Calculated properties

[r2SCAN+rVV10] tetragonal Ca4CI4 [I4/mmm]: computed band gap = 0.28 eV
[MACE-MPA-0 (machine-learned potential)] cubic CoRuAl2 [Fm-3m]: bulk modulus = 203 GPa
[GGA-PBE] W3Mo5N8 [Cm], +3% biaxial strain in the (001) plane: computed band gap = 0.00 eV
[DFT-LDA] rhombohedral Al3InGaN5 [R3m] (remark: doubtful): hole mass (harmonic mean over directions) = 1.263 m_e
[rVV10] cubic MgLi2 [Fd-3m]: formation energy = -0.01 eV per atom
[GGA-PBEsol] Au2Ag3In5Sn2 [Cm]: formation energy = -0.01 eV per atom
[vdW-DF2] hexagonal SiC [P6_3/mmc], at p = 8 GPa: lowest optical phonon at the zone centre (negative if imaginary) = 40.32 cm⁻¹
[GW (G0W0@PBE)] tetragonal KNaMgF4 [I4mm], under biaxial strain of -3.6% in the (001) plane: computed band gap = 10.45 eV
[GGA-PBEsol] hexagonal close-packed Os: bulk modulus = 435 GPa; vs measured: bulk modulus 372.65 GPa (298 K)
[RPBE] tetragonal SrTiO3 [P4mm] (remark: doubtful: it includes the strain energy of another functional's geometry): formation energy = -2.95 eV per atom; vs measured: SrTiO3 (Pm-3m): formation enthalpy -1672.4 kJ/mol (298 K)
[r2SCAN meta-GGA] orthorhombic Ag2MnNiF7 [Imma]: largest spin moment on one atom = 3.830 μB
[r2SCAN meta-GGA] Mn3Nb4O13 [Cm]: largest spin moment on one atom = 4.470 μB
[SevenNet-0 (machine-learned potential)] TiLi2 [P63/mmc]: lowest optical phonon at the zone centre (negative if imaginary) = 118.7 cm⁻¹
[PBE+D4] trigonal In5AlP5As [P3m1], under uniaxial strain of +2.4% in the [1-100] direction: electron effective mass = 0.06 electron masses
[HSE06@PBE] orthorhombic MgSiN2 [Pna2_1], under uniaxial strain of +2% in the [100] direction: computed band gap = 5.39 eV; vs measured: unstrained MgSiN2 (Pna21): band gap 5.6 eV (X-ray emission and absorption)
[GGA-PBE] monoclinic Ni10Ga3Al3 [Pm]: largest spin moment on one atom = 0.000 μB